DFT results

Compound; Space group; Functional; Result
Ba(BrO3)2; C2/c; DFT-r2SCAN; "elastic constant (C11) 65.5 GPa; elastic constant (C12) 21.3 GPa; elastic constant (C13) 14.4 GPa; elastic constant (C22) 21.6 GPa; elastic constant (C23) 8.5 GPa; elastic constant (C33) 56.7 GPa"
C₄H₈N₂O₂S; P1̄; r2SCAN+rVV10; "elastic constant (C45) -1.6 GPa; elastic constant (C46) -2.3 GPa; elastic constant (C56) -1.4 GPa"
Al₅Pd₂Mg; Immm; DFT-r2SCAN; "elastic constant (C44) 36.1 GPa; elastic constant (C55) 41.4 GPa; elastic constant (C66) 60.8 GPa"
RuLi₄H₆; R3̄c; DFT-r2SCAN; "elastic constant (C11) 79.9 GPa; elastic constant (C12) 15.8 GPa; elastic constant (C13) -4.3 GPa; elastic constant (C33) 87.3 GPa; elastic constant (C44) 17.1 GPa; elastic constant (C14) -2.0 GPa"
AuV₂C; P6₃/mmc; DFT-r2SCAN; "elastic constant (C11) 354 GPa; elastic constant (C12) 110 GPa; elastic constant (C13) 139 GPa; elastic constant (C33) 346 GPa; elastic constant (C44) 74.4 GPa"
SrAu2Al3; C2/m; DFT-r2SCAN; elastic constant (C46) -0.5 GPa
CoZr₂B₆; Pbam; DFT-r2SCAN; "elastic constant (C11) 574 GPa; elastic constant (C12) 102 GPa; elastic constant (C13) 100 GPa; elastic constant (C22) 579 GPa; elastic constant (C23) 103 GPa; elastic constant (C33) 391 GPa"
Cr₃SbP₄O₁₆; Pm; r2SCAN+U; "elastic constant (C11) 136 GPa; elastic constant (C12) 43.9 GPa; elastic constant (C13) 40.3 GPa; elastic constant (C22) 137 GPa; elastic constant (C23) 34.5 GPa; elastic constant (C33) 108 GPa"
Cu₃Fe₄P₆O₂₄; P1̄; r2SCAN+U; "elastic constant (C45) -1.2 GPa; elastic constant (C46) 0.8 GPa; elastic constant (C56) 8.8 GPa"
Na₂FeSO₄F₃; P2₁/m; r2SCAN+U; "elastic constant (C44) 31.1 GPa; elastic constant (C55) 16.6 GPa; elastic constant (C66) 20.1 GPa; elastic constant (C15) 2.6 GPa; elastic constant (C25) -2.8 GPa; elastic constant (C35) 11.6 GPa"
Ti₄La₂O₁₁; C2/c; DFT-r2SCAN; "elastic constant (C44) 67.6 GPa; elastic constant (C55) 70.7 GPa; elastic constant (C66) 64.0 GPa; elastic constant (C15) 11.7 GPa; elastic constant (C25) -10.5 GPa; elastic constant (C35) -13.3 GPa"
Zn₂Pt; Cmcm; DFT-r2SCAN; "elastic constant (C11) 201 GPa; elastic constant (C12) 126 GPa; elastic constant (C13) 148 GPa; elastic constant (C22) 206 GPa; elastic constant (C23) 119 GPa; elastic constant (C33) 217 GPa"